DFT results

## Ni2PI(0 1 0) [Cm, No. 8], 5.6 Å film
GGA-PBE results
surface formation energy: 0.59 J/m^2

## Bi2Pt2ScLu [R3m, No. 160]
GGA-PBE results
compression modulus: 95 GPa

## orthorhombic BaCl2(0 0 1), 9.4 Å film
PBE0@PBE results
IP: 8.25 eV

## YMn2GeC [Cmcm], (100) surface, 7.4 Å film
GGA-PBEsol results
mean nearest-neighbour distance: 2.051 Å
slab thickness between the outermost nuclei: 5.758 Å
minimum distance between any two atoms: 1.782 Å

## Hf2SeTe3 [P3m1, No. 156]
r²SCAN results
mean density of states in a window of roughly ±0.4 eV centred on EF: 0.210 states/eV per atom

## HfZrO4 [Pc], (010) surface, 10.0 Å film
DFT-LDA results
IP: 7.38 eV

## In3Al3SbP2As3 [P31m]
DFT-LDA results
theoretical bandgap energy: 0.39 eV

## delta-HfN(0 0 1), 11.3 Å film
GGA-PBE results
remark: doubtful: it includes the strain energy of another functional's geometry
surface formation energy: 1.42 J/m^2